[r2SCAN ΔSCF on r2SCAN+rVV10 geometries] pristine RuAl (110) facet, O atom (bonded to 2 Al and 2 Ru of the surface; one of 2 alike) of reacted O2 (split into 2 × O (on Al and Ru)), coverage 1.00 per nm² (remark: not checked against measurements; other products may be lower): core-level O 1s binding-energy shift (relative to O bonded to 2 H in gaseous H2O, after adding the adsorbate-free surface's work function) = -5.44 eV, initial-state part of the O 1s shift (relative to O bonded to 2 H in gaseous H2O, after adding the adsorbate-free surface's work function) = 0.30 eV, final-state (screening) part of the O 1s shift (relative to O bonded to 2 H in gaseous H2O, after adding the adsorbate-free surface's work function) = -5.74 eV
[ωB97M-V//PBE0-D3(BJ)] gas-phase reaction TiEt(OMe)3 → TiH(OMe)3 + C2H4 (remark: not checked against measurements): reaction enthalpy at 298 K = 120.4 kJ/mol, Gibbs energy of reaction at 298 K and 1 bar = 78 kJ/mol, Gibbs energy of reaction at 500 K and 1 bar = 48 kJ/mol, Gibbs energy of reaction at 700 K and 1 bar = 17 kJ/mol